First-principles data

* Co3CdN (Pm-3m), N-site O, 1 in 7: DFT-PBEsol substitution energy -0.36 eV
* WMoS3Se (P-6m2), W-site vanadium (site 2 of 2), 1 in 6: DFT (LDA) (remark: doubtful: it includes the strain energy of another functional's geometry) substitution energy -0.26 eV
* perovskite LaLuO3, La-site Hf, 1 in 8: PET-OMat-S (machine-learned potential) substitution energy 1.19 eV
* MnPdNiAu (I-4m2), Li substituting for Ni, 1 in 8: DFT-PBEsol substitution energy -0.98 eV